Simulation summary

compound  symmetry  functional  formation energy [eV per atom]
Eu2GeI6  P-31m, trigonal  r2SCAN+rVV10  -1.32
HfVCl6  P-31c  r2SCAN+U+rVV10  -1.93
Ag3CrTi3S8  R-3m, rhombohedral  r2SCAN  -1.02
CeCd(PO4)2  I-4m2, tetragonal  r2SCAN  -2.65
Pb2MgReO6  Fm-3m, cubic  r2SCAN  -1.80
CsAcAu2Sb2  P-3m1, trigonal  r2SCAN+rVV10  -0.86
Rb3CuBr5  Ibam, orthorhombic  r2SCAN+rVV10  -1.46
Li2AgTcF8  Cmmm, orthorhombic  r2SCAN  -2.43